Calculated properties

4-layer WS$_2$ with AbA BcB CaC BcB stacking, stacking notation starts at the bottom, capitals mark anions; optB86b-vdW (remark: not checked against measurements); ⟨φ⟩_2 − ⟨φ⟩_1 (layer averages of the electrostatic potential at the atoms, numbered from the lowest layer): -49.7 mV; ⟨φ⟩_3 − ⟨φ⟩_2 (layer averages of the electrostatic potential at the atoms, numbered from the lowest layer): -57.0 mV; ⟨φ⟩_4 − ⟨φ⟩_3 (layer averages of the electrostatic potential at the atoms, numbered from the lowest layer): 48.8 mV
4-layer stack of InSe in AbbA CaaC AbbA BccB stacking, stacking notation starts at the bottom, capitals mark anions; rev-vdW-DF2 with spin-orbit coupling (remark: not checked against measurements); ⟨φ⟩_2 − ⟨φ⟩_1 (layer averages of the electrostatic potential at the atoms, numbered from the lowest layer): 32.2 mV; ⟨φ⟩_3 − ⟨φ⟩_2 (layer averages of the electrostatic potential at the atoms, numbered from the lowest layer): -9.4 mV; ⟨φ⟩_4 − ⟨φ⟩_3 (layer averages of the electrostatic potential at the atoms, numbered from the lowest layer): -29.3 mV
4-layer-thick MoSe$_2$ sheet with the atomic-plane sequence AbA BaB AcA CaC, stacking notation starts at the bottom, capitals mark anions; rev-vdW-DF2 (remark: not checked against measurements); ⟨φ⟩_2 − ⟨φ⟩_1 (layer averages of the electrostatic potential at the atoms, numbered from the lowest layer): 9.2 mV; ⟨φ⟩_3 − ⟨φ⟩_2 (layer averages of the electrostatic potential at the atoms, numbered from the lowest layer): -52.3 mV; ⟨φ⟩_4 − ⟨φ⟩_3 (layer averages of the electrostatic potential at the atoms, numbered from the lowest layer): -11.5 mV
5-layer stack of MoS2 in AbA CaC BcB CbC BcB stacking, stacking notation starts at the bottom, capitals mark anions; optB86b-vdW (remark: not checked against measurements); ⟨φ⟩_2 − ⟨φ⟩_1 (layer averages of the electrostatic potential at the atoms, numbered from the lowest layer): 66.6 mV; ⟨φ⟩_3 − ⟨φ⟩_2 (layer averages of the electrostatic potential at the atoms, numbered from the lowest layer): 58.0 mV; ⟨φ⟩_4 − ⟨φ⟩_3 (layer averages of the electrostatic potential at the atoms, numbered from the lowest layer): -0.3 mV; ⟨φ⟩_5 − ⟨φ⟩_4 (layer averages of the electrostatic potential at the atoms, numbered from the lowest layer): -7.6 mV
a 3-layer stack of H-MoTe2 in AbA CaC AbA stacking, sites lettered from the bottom, anions in capitals; optB86b-vdW (remark: not checked against measurements); ⟨φ⟩_2 − ⟨φ⟩_1 (layer averages of the electrostatic potential at the atoms, numbered from the lowest layer): 60.5 mV; ⟨φ⟩_3 − ⟨φ⟩_2 (layer averages of the electrostatic potential at the atoms, numbered from the lowest layer): -60.5 mV
6-layer stack of BN in Ab Bc Ab Bc Ab Bc stacking, stacking notation starts at the bottom, capitals mark anions; rev-vdW-DF2 with spin-orbit coupling (remark: not checked against measurements); ⟨φ⟩_2 − ⟨φ⟩_1 (layer averages of the electrostatic potential at the atoms, numbered from the lowest layer): 157.1 mV; ⟨φ⟩_3 − ⟨φ⟩_2 (layer averages of the electrostatic potential at the atoms, numbered from the lowest layer): -128.7 mV; ⟨φ⟩_4 − ⟨φ⟩_3 (layer averages of the electrostatic potential at the atoms, numbered from the lowest layer): 130.7 mV; ⟨φ⟩_5 − ⟨φ⟩_4 (layer averages of the electrostatic potential at the atoms, numbered from the lowest layer): -132.1 mV; ⟨φ⟩_6 − ⟨φ⟩_5 (layer averages of the electrostatic potential at the atoms, numbered from the lowest layer): 102.8 mV
a 5-layer stack of WSe2 in AbA CaC AbA CaC AcA stacking, sites lettered from the bottom, anions in capitals; r²SCAN+rVV10 (remark: not checked against measurements); ⟨φ⟩_2 − ⟨φ⟩_1 (layer averages of the electrostatic potential at the atoms, numbered from the lowest layer): 53.5 mV; areal density of electrons transferred upward from layer 1 to layer 2: -1.51 ×10¹² cm⁻²; ⟨φ⟩_3 − ⟨φ⟩_2 (layer averages of the electrostatic potential at the atoms, numbered from the lowest layer): -46.1 mV; areal density of electrons transferred upward from layer 2 to layer 3: 1.48 ×10¹² cm⁻²; ⟨φ⟩_4 − ⟨φ⟩_3 (layer averages of the electrostatic potential at the atoms, numbered from the lowest layer): 46.4 mV; areal density of electrons transferred upward from layer 3 to layer 4: -1.46 ×10¹² cm⁻²
stack of α-In2Se3-type In2S3 (fourfold side up), α-In2Se3-type In2S3 (fourfold side down) and α-In2Se3-type In2S3 (fourfold side down) (bottom to top) in AcBbA BcCaB CaAbC stacking, stacking notation starts at the bottom, capitals mark anions; rev-vdW-DF2 (remark: not checked against measurements; rough, as the gap is nearly or fully closed); ⟨φ⟩_2 − ⟨φ⟩_1 (layer averages of the electrostatic potential at the atoms, numbered from the lowest layer): 132.4 mV; ⟨φ⟩_3 − ⟨φ⟩_2 (layer averages of the electrostatic potential at the atoms, numbered from the lowest layer): -1145.4 mV